[r²SCAN] ordered Sn1.5Si1.5Pb (space group P3m1, No. 156), under 4 GPa: mean atomic volume = 28.5 Å3/atom
[SG4] θ-tantalum nitride: D(E) averaged from about 0.2 eV below to about 0.2 eV above EF = 0.034 states/eV per atom
[GGA-PBEsol] Y3In3ZrTe8 (space group R-3m): bulk modulus B = 28 GPa
[HSE] iridium pernitride (IrN2) (space group P21/c, No. 14), -0.5% [010] uniaxial strain: mean atomic volume = 9.0 Å3/atom
[TM] Mg2CaBN3 (space group P63/mmc, No. 194): mean atomic volume = 14.3 Å3/atom
[GGA-PBEsol] Fe5RuPd4 (space group Cmmm, No. 65), (100) plane strained biaxially by -3%: a-axis lattice constant = 3.894 Å, length of lattice vector b = 18.20 Å, c = 3.557 Å, mass per unit volume = 10.62 g/cm³, mean nearest-neighbour (NN) spacing = 2.531 Å, shortest bond length from Fe to its first coordination sphere = 2.498 Å
[GGA-PBEsol] URh2Ge2 (space group Fmmm, No. 69): D(E) averaged from about 0.4 eV below to about 0.4 eV above EF = 1.656 states/eV per atom, maximum local spin moment = 1.990 μ_B
[GGA-PBEsol] CaVMnP2 (space group I-4m2): magnetic moment per atom = 0.32 μ_B/atom
[r²SCAN] CoNiPt2 (space group P-6m2) (remark: doubtful: two programs disagree under PBEsol): D(E) averaged from about 0.2 eV below to about 0.2 eV above EF = 0.982 states/eV per atom
[r²SCAN] Ta6WMo (space group Pmmm): D(E) averaged from about 0.4 eV below to about 0.4 eV above EF = 1.053 states/eV per atom, energy relative to the I4/mmm ordering = -0.186 meV/atom
[vdW-DF-cx] CrRu3 (space group Pm-3m, No. 221), +2.4% [001] uniaxial strain: D(E) averaged from about 0.2 eV below to about 0.2 eV above EF = 1.081 states/eV per atom, average Fermi velocity = 4.315 10⁵ m/s, strain-induced change in total energy = 6.725 meV/atom, axial stress under uniaxial loading (tensile positive) = 6.386 GPa
[HSE] CsNa2P (space group Fm-3m, No. 225) (remark: doubtful): effective mass of electrons = 0.33 m0
[MACE-MPA-0 (machine-learned potential)] CdCu4S5 (space group I-4): C44 = 33.02 GPa, Voigt-Reuss-Hill Poisson ratio ν_VRH = 0.370, longitudinal wave speed cL in a polycrystal = 4.636 km/s, shear sound speed (polycrystalline) = 2.108 km/s, Debye temperature derived from elastic moduli = 263.6 K
[optPBE-vdW] Sc2Ti3N4 (space group P-3m1, No. 164), (0001) plane strained biaxially by -1%: computed E_gap = 0.00 eV
[HSE] Ti2SnSi3C6 (space group P1, No. 1) (remark: doubtful: this method may have relaxed the cell to another structure than the given one): computed E_gap = 0.70 eV
[rSCAN] Hg3S2Se (space group P63mc, No. 186), (0001) plane strained biaxially by +2%: computed E_gap = 0.00 eV
[r2SCAN+D3(BJ)] silver(II) hexafluoroantimonate (AgSb2F12) (space group P-1, No. 2), (001) plane strained biaxially by +1.6%: longest Ag bond length in the first coordination shell = 2.148 Å, out-of-plane strain normal to (001) = -1.294 %
[LDA] L10 MnGa, [110] axis strained by +3%, remaining dimensions unchanged (remark: not the ground state): magnetic moment per atom = 0.00 μ_B/atom
[r²SCAN] Sr2Ag2MgO2Se2 (space group I4/mmm, No. 139): bulk modulus B = 73 GPa
[MS-B86bl] TiPtAl (space group P63/mmc, No. 194): computed E_gap = 0.00 eV
[LDA] manganese disulfide (MnS2) (space group P-3m1, No. 164), (0001) plane strained biaxially by +3.6%: element-resolved orbital moment for the most magnetic element = 0.005 μ_B, strain-induced change in total energy = 13.89 meV/atom, mean in-plane stress σ∥ (positive = tensile) = 4.513 GPa
[HSE] Sn6Si3C (space group I-4m2, No. 119) (remark: doubtful): D(E) averaged from about 0.2 eV below to about 0.2 eV above EF = 0.120 states/eV per atom
[PBEsol+DMFT] W2MoVTe8 (space group P3m1, No. 156), (0001) plane strained biaxially by +1.5%: largest paramagnetic-state d-shell local moment at long times = 0.818 μ_B, max. instantaneous d moment = 2.030 μ_B, ratio of the quasiparticle effective mass to the band mass = 1.706
[r2SCAN+D3(BJ)] In5Ga3S8 (space group P3m1): mass per unit volume = 4.402 g/cm³, mean nearest-neighbour (NN) spacing = 2.452 Å, a-axis lattice constant = 3.754 Å, c = 32.14 Å, mean distance d_avg of the 3 nearest atoms from the S site = 2.452 Å